DFT results

lead zinc bismuth hydride PbZnBiH [#156] by optPBE-vdW => V/N 22.8 Å3/atom
CaSbO3 [#148], on the lattice of CaBiO3 by r²SCAN+D3(BJ) (remark: doubtful) => hole effective mass (harmonic mean over directions) 1.379 m_0
intermetallic CrGa [#221] by AM05 => near-Fermi-level density of states (DOS, window half-width ≈ 0.4 eV) 0.968 states/eV per atom, largest atomic spin magnetic moment 2.834 μB
RbAgSiF6 [#149] by SevenNet-0+D3(BJ) (machine-learned potential) => V/N 17.2 Å3/atom
strontium chromium iron oxide Sr4CrFeO6 [#12], +1.6% uniaxial strain along [001], other dimensions held by HSE06 => calculated lowest direct band-gap energy E_dir 1.860 eV, largest atomic spin magnetic moment 3.604 μB
Ti2N2S [#36], +2% uniaxial strain along [001], other dimensions held by PBEsol => static k value 14.9
MgIrRuMnC [#47] by MACE-MPA-0 (machine-learned potential) (remark: not the ground state) => compression modulus 189 GPa
intermetallic LuPdAl [#62] by PBEsol => near-Fermi-level density of states (DOS, window half-width ≈ 0.4 eV) 0.473 states/eV per atom
silver thallium titanium sulfide Ag3TlTiS4 [#215] by r2SCAN => electron band mass 1.28 m_0
hafnium indium nitride Hf2InN [#166], +1% uniaxial strain along [11-20] by r2SCAN => near-Fermi-level density of states (DOS, window half-width ≈ 0.2 eV) 0.378 states/eV per atom, E(ε) − E(0) 1.221 meV/atom, longitudinal stress in uniaxial tension (+) or compression (−) 2.243 GPa
Mg3BN3 [#123] by vdW-DF2 (remark: doubtful) => hole effective mass (harmonic mean over directions) 1.141 m_0
CuAl3As2Te2 [#115] by mBJ => calculated lowest direct band-gap energy E_dir 1.317 eV
MnFe3Co3 [Fmm2], +1.2% uniaxial strain along [010] by MEAM (force field) => V/N 11.5 Å3/atom
sodium gallium telluride NaGaTe2 [#140] by PET-MAD-S 1.6 (machine-learned potential) => ΔH_f -0.74 eV per atom
intermetallic Ta3Pd [#223] by SevenNet-0 (machine-learned potential) (remark: without LO-TO splitting) => maximum zone-center phonon frequency (no LO-TO splitting) 179 1/cm
titanium tin platinum selenide TiSnPtSe6 [#8] by r²SCAN+rVV10 (remark: doubtful) => hole effective mass (harmonic mean over directions) 0.517 m_0
intermetallic NiPtAl2 [#123] by LDA => calculated bandgap energy 0.00 eV
Pb4Sn3Se2Te5 [#160], -2.25% biaxial strain in the (0001) plane by PBEsol => calculated bandgap energy 0.00 eV
In2BiS [P4/mmm] by HISS => V/N 26.2 Å3/atom
Cu2ZnGeSTe3 [#38], at 6 GPa by r2SCAN => calculated bandgap energy 0.00 eV
Ba4Zn6TlSiSn8 [#121] by PET-OMat-S (machine-learned potential) => softest optical mode frequency at q = 0 (negative if unstable) 42.87 1/cm
thallium gallium oxide TlGaO2 [#46] by r2SCAN => ΔH_f -1.59 eV per atom
intermetallic Co2Ni3Pd3 [#10], +2% uniaxial strain along [010], other dimensions held by r2SCAN => calculated bandgap energy 0.00 eV
MoO3-II [P21/m] by r2SCAN (remark: doubtful) => electron band mass 1.08 m_0